r2SCAN predicts that CoSi2 (Fm-3m) (fluorite structure, equibiaxial tensile strain in the (111) plane, relaxed along the plane normal) has a Si–Si bond length (most elongated bond, biaxial strain ε = 0%) of 2.656 Å, a Si–Si bond length (most elongated bond, biaxial strain ε = 0.8%) of 2.680 Å, a Si–Si bond length (most elongated bond, biaxial strain ε = 2%) of 2.716 Å and a Si–Si bond length (most elongated bond, biaxial strain ε = 4%) of 2.773 Å.

transition-state theory on HSE06-D3(BJ)//r2SCAN+rVV10 with a CCSD(T) cluster correction predicts that the etch step (*Ge)SiH2F + H2O(g) → *GeH + SiH2F(OH)(g) (H2O breaking the last Si-Ge back bond) on (111)-oriented germanium in which every top surface atom carries one H atom (computational cell spanning 1.25 nm² in the surface plane) (remark: r2SCAN+rVV10 missed its lab check on barriers) has a log10(r/s⁻¹) for barrier crossing per vacant site from the gas at 1 Torr and 25 °C of -15.0, a log10(r/s⁻¹) for barrier crossing per vacant site from the gas at 1 Torr and 250 °C of -8.0, a log10(r/s⁻¹) for barrier crossing per vacant site from the gas at 1 Torr and 600 °C of -4.2, a log base 10 of the per-second reaction rate constant of the adsorbed species at 25 °C of -7.0 and a log base 10 of the per-second reaction rate constant of the adsorbed species at 250 °C of 1.1.

harmonic transition-state theory on RPBE//rev-vdW-DF2 gives the splitting of surface-bound SiHCl3 into surface-bound SiCl3 and H on the Co/Si-terminated (100) face of CoSi already carrying 7.7 adsorbed oxygen atoms per square nanometer (1.17 nm² of surface per periodic cell) (remark: the layer has a lower arrangement that the search missed; the surface itself rearranges; counts from the reactant's rearranged layer; the barrier may be too low, as DFT didn't follow the whole path) a log10 of the reactive uptake coefficient at 300 °C, excluding site blocking by the layer of -11.8.

transition-state theory on optB88-vdW//r2SCAN+rVV10 gives the reaction O-H* + RuCpEt(CO)2 → O-RuEt(CO)2* + CpH (RuCpEt(CO)2 = dicarbonyl(cyclopentadienyl)(ethyl)ruthenium) on methylated amorphous SiO2 (a model of SiOCH), with 2.8 Si-CH3 and 1.4 OH per nm² (1.45 nm² cell, gas at 10 Pa) (remark: r2SCAN+rVV10 missed its lab check on sticking probabilities; one patch of a glass that a learned potential made; the slab may have a lower form) a log10 of net reaction events per site per second at 150 °C, disregarding competing reactions of -7.3, a log10 of net reaction events per site per second at 250 °C, disregarding competing reactions of -5.3, a log10 of net reaction events per site per second at 350 °C, disregarding competing reactions of -4.0 and a log10 of net reaction events per site per second at 450 °C, disregarding competing reactions of -3.3.

HSE06 predicts that Zn-Ti co-doped wurtzite Al0.67Sc0.33N with 2.08% Zn and 2.08% Ti on the cation sites (zero stress, one Al30Sc16TiZnN48 special quasirandom structure (SQS)) (remark: the same calculation in r2SCAN+rVV10 missed its lab check) has a high-frequency dielectric constant perpendicular to the c axis of 4.83 and an ε_∞ parallel to c of 5.09.

ωB97M-V//r2SCAN+rVV10 gives EtSH adsorbed on bare monoclinic ZrO2(-111) (molecularly adsorbed at 0.75 per nm²) (remark: not checked against measurements) a binding energy to the surface (negative if bound) of -1.08 eV.

ωB97M-V/SMD//B3LYP-D4 predicts that the aqueous oxidation of the Si-Ge bond of Si(OSiH3)2(GeH3)-GeH3 (a cluster model of SiGe under its native oxide) by HO2⁻ (3 further explicit waters, etchant at 1 mol/L, multistep oxidation) (remark: this method missed its lab check; no saddle was found, so a constrained structure stands in for it) has a Gibbs free energy change at 25 °C from the separated reactants to transition state 1 (Si-O bond-forming step) of 33.5 kJ/mol.

dielectric-dependent range-separated hybrid r2SCAN gives a vacancy of Hf in free-standing monolayer 1T-HfS2 a most stable charge state for E_F at midgap of 0.00 e, a most positive thermodynamically stable charge of 2 e and a minimum stable charge state of -2 e.

PBE0-D3(BJ)/SMD//B3LYP-D4 with 12 explicit outer waters gives [Co(H2O)6]²⁺(aq) + C6H5N3(aq) ⇌ [Co(C6H5N3)(H2O)5]²⁺(aq) + H2O (ligand, in any protonation state: benzotriazole) (remark: the same calculation in ωB97M-V/SMD missed its lab check; the method's mean absolute error on like measurements is 2.2 log units) a log10 of the complex formation constant at 25 °C of 1.3.

r2SCAN-D4//ωB97X-D3(BJ) gives the gas-phase dissociative electron attachment e⁻ + InMe(tBu) → In(tBu) + CH3⁻ (remark: not checked against measurements) a thermochemical threshold E_th(0 K) of 1.31 eV.

r2SCAN + Boltzmann transport predicts that P21/m AuAl(010) roughened by a half-monolayer strip of its own atoms between two straight steps (steps about 12.7 Å apart, 160 Å² surface cell, cell with β = 92°) (remark: this method missed its lab check on pure metals) has a non-specularity 1 − p of electron scattering (0 if specular) of 0.637, a Δρ·d per surface, thick-film limit, averaged over current directions of 13.05 μΩ cm nm, a thick-film resistivity increase times thickness per surface for current along [100], parallel to the steps of 15.47 μΩ cm nm and an added resistivity times thickness per surface of a thick film (current perpendicular to [100], across the steps) of 10.54 μΩ cm nm.

HSE06 on r2SCAN geometries gives Bi on P's site at the antiphase boundary on (110) in InP (F-43m) (after a lateral shift from the ideal structure, charge state 0) (remark: not checked against measurements; the reference site may not be converged) a ΔE_seg (site adjacent to the fault plane, nearest position, negative = segregation favored) of -0.222 eV.